Computed values

| formula | symmetry | system | method | remark | result |
|---|---|---|---|---|---|
| zincblende ZnSe | F4̄3m | P_Se defect, total magnetization (μB): 0 for q = +1, 1 for q = 0 | DD-r2SCAN | one vibration describes it poorly; from an extrapolated curve; such values missed their lab check | Huang–Rhys factor S for relaxation in charge state +1 from the geometry of charge state 0 30 |
| CH₃CH(CH₃)OH* → CH₃C(CH₃)OH* + H* on Ru(0001) with 1.3 hfac ligands per nm² preadsorbed | - | 1.59 nm² cell, hfac: hexafluoroacetylacetonate | harmonic transition-state theory on optB88-vdW//rev-vdW-DF2 | the same calculation in rev-vdW-DF2 missed its lab check on clean surfaces' barriers; any barrier to entering the layer is left out; may be too fast, as any rise to the separated fragments isn't counted | log10 of the probability of reaction per impinging gas molecule at 300 °C, provided the layer does not block it -0.1 |
| aqueous conversion of [Cd(C2H3O2)2(H2O)3] (distorted octahedral, singlet, ligand bound by 3 carboxyl O) to [Cd(C2H3O2)2(H2O)4] (octahedral, singlet, ligand bound by 2 carboxyl O) | - | balanced by liquid water; ligand, in any protonation state: acetate | PBE0-D3(BJ)/SMD//B3LYP-D4 with no outer waters | not checked against measurements | ΔG° at 25 °C 8.4 kJ mol⁻¹ |
| bixbyite In₂O₃ | - | Be_In defect, Be displaced from the C2 In site on relaxation, q = +3, without phonon-carrier scattering | r2SCAN + T-matrix and Boltzmann transport | this method missed its lab check on dopants that give free carriers; the defect's scattering is probably a little low | phonon thermal conductivity at 300 K and a defect density of 1 × 10¹⁷ cm⁻³ 13.4 W/(m·K); phonon thermal conductivity at 300 K and a defect density of 1 × 10¹⁸ cm⁻³ 13.4 W/(m·K); lattice thermal conductivity (LTC) with 1 × 10^19 defects/cm^3 at T = 300 K 12.9 W/(m·K); 300 K lattice thermal conductivity at a defect density of 1E20 cm-3 10.1 W/(m·K); lattice thermal conductivity at 300 K for a defect concentration of 1 × 10²¹ cm⁻³ 5.27 W/(m·K) |
| GaAlAs2 (P-4m2) with Mg on 3.12% of the Al sites (3.4×10²⁰ cm⁻³) | - | ordered alloy, periodic array of neutral dopants, at the undoped r2SCAN lattice, no spin-orbit coupling | TASK on r2SCAN geometries | not checked against measurements | E_c(Γ) − E_CBM in the undoped host 0.161 eV; doping-induced shift of the Γ valley relative to the conduction band edge -0.006 eV; E_c(0.94 of Γ→M) − E_CBM in the undoped host 0.354 eV; change in the conduction valley energy at 0.94 of the Γ→M path relative to the band edge due to doping 0.001 eV |
| the gas-phase dissociative ionization e⁻ + Sc(NH2)(OEt)2 → Sc(NH2)(OEt)⁺ + OEt + 2 e⁻ | - | - | ωB97M-V//ωB97X-D3(BJ) | not checked against measurements; a structure keeps a stray imaginary mode | thermochemical onset at 0 K 10.58 eV |
| a single Bi adatom at a B step (with a triangular microfacet) of Ti(0001) | - | - | GGA-PBEsol | the same calculation in r2SCAN+rVV10 missed its lab check on metal adatoms | adsorption energy at the step foot, relative to the free atom (negative = bound) -4.945 eV |
| TaN | P6̄m2 | vacancy-mediated migration of Bi, substitutional on the Ta site, paired with V_Ta | optB86b-vdW on r2SCAN geometries | not checked against measurements; a structure wasn't relaxed in its final electronic state; activation energies built on it missed their lab check | E_m in the (001) plane 3.86 eV; upper-bound activation energy for migration in three dimensions 4.18 eV; E_saddle,max (solute hops) − E_min (solute–vacancy pair) 1.87 eV |